Simulation summary

compound	space group	theory	remark	ΔH_mix relative to LaInO3 (Imma) and LaGaO3 (Imma) [meV per atom]
La2InGaO6 (lanthanum indium gallium oxide)	C2/m, #12	AM05	doubtful: it includes the strain energy of another functional's geometry	15.07